Calculated properties

compound & system & functional & remark & Zr 3d5/2 BE shift from the substrate signal [eV] & Zr 3d5/2 BE shift from the substrate line (initial-state part only) [eV] & final-state term of ΔEB(Zr 3d5/2) relative to the substrate peak [eV] \\
\hline
hydroxylated m-ZrO2(-111) at a bridging OH coverage of 4.5 nm⁻² & surface Zr atom (bonded to 6 O, and to N of the adsorbate; 1.5 Å below the adsorbate-free surface's top heavy atom; one of 2 alike) beside the adsorbed product of the step O-H* + Hf(NMe2)4 → O-Hf(NMe2)3* + HNMe2, adsorbate coverage of 0.75 per nm² & r2SCAN ΔSCF on r2SCAN+rVV10 geometries & its lab check passed, but had no case like this; the product may have lower forms; less sure for a transition metal in a compound & -0.07 & -0.07 & 0.00 \\